The point defect Au$_{Zr}$ in monoclinic ZrO$_{2}$ (total magnetic moment 0 μB for q = +1 and 1 μB for q = 0) was studied in HISS (remark: one charge is never the lowest (negative U); such values missed their lab check), where its relaxation energy (charge 0, from the geometry of charge +1) equals 2.89 eV.
An O atom (bonded to 1 In and 2 Ga at 1.84 to 2.23 Å) in amorphous In-Ga-O with In:Ga = 1:5 (pristine structure from quench run 8) was studied in LAK on r2SCAN geometries (remark: such values missed their lab check; a learned potential made the glass), where its quadrupole coupling C_Q of ¹⁷O equals 6.02 MHz.
Within PBEsol ΔSCF on HSE06 geometries, an O atom (bonded to 4 Al at 1.84 to 2.20 Å; 4.3 Å from the defect's centre; 3.1 Å into the amorphous Al2O3 from the interface at the Si face (0001) of 4H-SiC) at an O vacancy (charge +2; 5.3 Å into the amorphous Al2O3 from the interface at the C face (000-1) of 4H-SiC) in a stack of Al$_{2}$O$_{3}$ on (0001) 4H-SiC (remark: atoms' shifts narrowly missed their lab check; one small model of the interface; includes a wider rearrangement of the stack) is found to have a final-state (screening) part of the O 1s shift (relative to the same atom without the defect) of -0.24 eV.
The reaction Si-H + NH3 → Si-NH2 + H2 of one molecule with one Si-H bond in hydrogenated amorphous Si network (H$_{12}$Si$_{108}$) in which 10% of the atoms are H (cleaving one typical 1.5 Å bond, attacked Si center with r_Si–H = 1.50 Å and r_Si–Si = 2.33/2.35/2.48 Å, leaving H coordinated by 1 Si) was studied in r2SCAN on r2SCAN+rVV10 geometries (remark: the same calculation in r2SCAN+rVV10 missed its lab check on reaction energies; a learned potential made the glass; some cells of the glass have a lower form), where its reaction energy (from the free gas and the empty glass, with the by-product removed to the gas, negative if favourable) equals 0.06 eV.
The band of the antisymmetric C-H stretch of CH3 bonded to N (mixed with the symmetric C-H stretch of CH3 bonded to C; antisymmetric C-H stretch of CH2 bonded to C and N; the lower in wavenumber of 2 such; one mode per cell) at the reacting site after the step (O)2Hf(NEtMe)2* + H2O → (O)2Hf(NEtMe)(OH)* + HNEtMe (earlier: Hf(NEtMe)4 binds at O-H and loses NEtMe as HNEtMe, then the grafted group loses NEtMe as HNEtMe to another O-H) on a-SiO$_{2}$ (4.1 OH/nm²) (1.5 nm² per periodic cell) was studied in r2SCAN+rVV10 (remark: such values missed their lab check in r2SCAN+rVV10; one small patch, and a learned potential made the glass; the product may have lower forms), where its harmonic wavenumber equals 3016 cm-1 and its anharmonic wavenumber (Morse estimate) equals 2883 cm-1.
A kink in a close-packed, triangular-microfaceted step of type B bounding the (111) terrace of Al [Fm$\bar{3}$m, No. 225] (from the unreconstructed (13 15 7) vicinal surface, kink spacing 9.9 Å, terrace width 8.2 Å) was studied in r2SCAN+rVV10 on rescaled PBEsol geometries (remark: this method missed its lab check; not converged with the slab's thickness or the k-mesh), where its kink formation energy equals 89 meV, its mean distance between thermal kinks (estimated at 25 °C for independent kinks) equals 4.9 nm, its mean distance between thermal kinks (estimated at 200 °C for independent kinks) equals 1.6 nm and its mean distance between thermal kinks (estimated at 400 °C for independent kinks) equals 0.95 nm.
outward diffusion of N at the Sc-terminated ScSi(010) surface (axes c < a < b, the most weakly bound atom of an adsorbed layer of 10.3 N atoms/nm² (6 per cell), with the others left on the surface, from its most stable site up to 2.15 Å deep to that on the surface) was studied in rev-vdW-DF2 (remark: not checked against measurements), where its overall barrier (without zero-point energy) equals 1.37 eV, its zero-point correction to the barrier equals -0.03 eV and its rate prefactor (300 °C) equals 7.3e+12 s⁻¹.
Within rev-vdW-DF2, the band of the umbrella of CH3 bonded to Al (one mode per cell) at the reacting site before the step Cl* + AlMe2* → AlMe2Cl (earlier: AlMe2Cl monomer dissociates at its bond to Cl) on bare rhodium (111) substrate (1.0 nm² per periodic cell) (remark: not checked against measurements) is found to have an infrared intensity (per cell, field normal to the surface) of 3.1 km/mol.
Within PBEsol ΔSCF on r2SCAN+rVV10 geometries, an I atom (bonded to Ti, and to Ir of the surface) of intact adsorbed TiI4 on Ir(111)-(2×2) with 0.25 ML of O in fcc sites (surface coverage 0.98 nm⁻²) (remark: not checked against measurements; at best metastable, as a reacted form is lower; a bond of the surface opens) is found to have a core-level I 3d5/2 binding-energy shift (relative to I bonded to Ti in gaseous titanium tetraiodide, after adding the adsorbate-free surface's work function) of -1.52 eV.
S migration by the interstitial mechanism in 3C-SiC [F-43m] (path: the lowest for long-range travel, charge 0) was studied in DFT-HSE06 (remark: depends on the cell's size; not checked against measurements), where its migration barrier equals 1.41 eV, its migration volume (positive if pressure raises the barrier) equals 0.7 Å³, its slope of the migration barrier with tensile biaxial strain in the (001) plane (minimum over orientations) equals -74 meV/%, its slope of the migration barrier with tensile biaxial strain in the (001) plane (maximum over orientations) equals 105 meV/%, its slope of the migration barrier with tensile strain under uniaxial stress along [110] (minimum over orientations) equals -62 meV/% and its slope of the migration barrier with tensile strain under uniaxial stress along [110] (maximum over orientations) equals 174 meV/%.
Within r2SCAN+rVV10 on rev-vdW-DF2 geometries, an ordered monolayer of the carboxylic acid C11H5F17O2 (R-COOH → RCOO* + H*, R = 1H,1H,2H,2H-perfluorodecyl, H* on a surface anion) on bare hexagonal La2O3(0001) (remark: not checked against measurements; a small difference, which magnifies errors; at one density or more, includes a rearrangement of the surface) is found to have a reaction energy per added molecule (on going from 2.49 to 2.99 per nm², negative if favourable) of -2.6 eV and a reaction energy per added molecule (on going from 2.99 to 3.74 per nm², negative if favourable) of -3.5 eV.
The S$_{O}$–Ba$_{Hf}$ complex in baddeleyite-type HfO$_{2}$ (charge -1, spin 1/2, on the O site with 3 Hf at a mean 2.08 Å, about C1 symmetry, nucleus: Ba with 6 O at 2.36 to 2.61 Å and 1 S at 2.97 Å, part of the defect, 2.97 Å from the atom with the most spin) was studied in DD-PBE0 on HSE06 geometries (remark: this charge is never the stable one; the isotropic part lacks core polarization), where its isotropic ¹³⁷Ba hyperfine coupling a equals 53.2 MHz and its axial ¹³⁷Ba hyperfine coupling b (A∥ = a + 2b) equals 19.3 MHz.
A C atom (bonded to H and 2 C, and to Ru of the surface; one of 4 alike) of intact adsorbed RuCp2 on bare Ru(0001) slab (surface coverage 0.99 nm⁻²) was studied in PBEsol ΔSCF on r2SCAN+rVV10 geometries (remark: not checked against measurements; partly dissociated, with a bond stretched by over 18%), where its core-level C 1s binding-energy shift (relative to C bonded to H, 2 C and Ru in gaseous RuCp2, after adding the adsorbate-free surface's work function) equals -0.80 eV.
Within DD-PBE0, interstitial oxygen in amorphous indium gallium zinc oxide (In:Ga:Zn = 3:1:1) (at a site where it rests at charge 0 as a peroxide ion, with O bonded to Zn at 1.97 Å, Ga at 2.04 Å, and O bonded to In at 2.09 Å, In at 2.19 Å, Fermi level at the conduction band minimum, against ½O2) (remark: a learned potential made the glass; not checked against measurements, and a related check on crystals missed; one site in one model; includes a lasting rearrangement of the glass) is found to have a formation energy (charge -2) of -1.01 eV.
Within optB88-vdW//rev-vdW-DF2, the reaction Al(EtCp)(CH3)* → Al(CH3)* + (EtCp)* on Al/Ru-terminated RuAl(110) (remark: this method puts whole depositions too far uphill; an adsorbate's ring lies on the surface, and has nearly left its metal) is found to have a reaction energy (each species adsorbed separately) of -0.34 eV.
an initially adsorbate-free β-Si$_{3}$N$_{4}$(0001) surface in a rearranged configuration, carrying adsorbed H at 9.3/nm² (1.50 nm² slab cell) was studied in r2SCAN+rVV10 (remark: a rebuilt layer, which a real surface needn't reach), where its mean Bader charge before the modification (surface N bonded to 1 H of the added atoms) equals -2.34 e, its mean Bader charge after the modification (surface N bonded to 1 H of the added atoms) equals -1.99 e, its mean length of the intact back bonds to Si before the modification (surface N bonded to 1 H of the added atoms) equals 1.745 Å and its mean length of the intact back bonds to Si after the modification (surface N bonded to 1 H of the added atoms) equals 1.717 Å.